r2SCAN+rVV10 run on methylated amorphous SiO2 with 2.8 × 10¹⁴ Si-CH3/cm² and 1.4 × 10¹⁴ OH/cm² (SiOCH model), reaction MeSH → SMe* + H* (by S-H scission, opening one of the surface's Si-O bonds; MeSH = methanethiol), lateral cell area: 1.45 nm² (remark: one patch of a glass that a learned potential made; the slab may have a lower form) finished: net Bader charge of the reacting Si atom at the TS = 3.27 e, net Bader charge of the reacting O atom at the TS = -1.56 e, net Bader charge of the reacting S atom at the TS = -0.57 e, net Bader charge of the reacting H atom at the TS = 0.44 e
r2SCAN+rVV10 run on amorphous Si3N4 with 4.3 NH2 and 4.3 NH per nm², reaction C2H2N3* + H2 → triazole + H* at a full inhibitor layer of 1,2,4-triazole (bound by triazole + NH2* → C2H2N3* + NH3; 3.4 per nm²), 1.16 nm² cell (remark: one patch of a glass that a learned potential made; the slab has a lower form) finished: net Bader charge of the reacting Si atom at the TS = 3.08 e, net Bader charge of the reacting N atom at the TS = -0.85 e